formula, system, theory, remark, specific resistance added to the clean boundary's [fΩ m²], specific resistance [fΩ m²], mean electron reflection probability [%], Landauer conductance per area [×10¹⁵ S/m²]
Co impurity in a Σ3 [1-10](112) symmetric tilt boundary of FCC Cu, "substituting for Cu, 1.6 solute atoms per nm²", LDA + Landauer transport, the same calculation in r2SCAN missed its lab check on pure metals' clean boundaries; the solute hardly binds there; the solute's site lies off the boundary plane; the functionals differ widely on the added resistance; what a magnetic solute adds depends strongly on the functional; may not be converged, 0.123, 0.224, 20.2, 0.9006
P at the Σ5 (310)[001] symmetric tilt boundary in body-centred cubic W, "interstitial, 1.26 solute atoms per nm²", r2SCAN + Landauer transport, this method missed its lab check on pure metals' clean boundaries; may not be converged, 0.050, 1.18, 50.7, 0.4292
B at the (114)[1-10] Σ9 STGB of fcc Ir, "interstitial, 0.8 solute atoms per nm²", LAK + Landauer transport, the same calculation in r2SCAN missed its lab check on pure metals' clean boundaries; a lower structure may exist; may not be converged, -0.020, 0.550, 52.5, 0.9556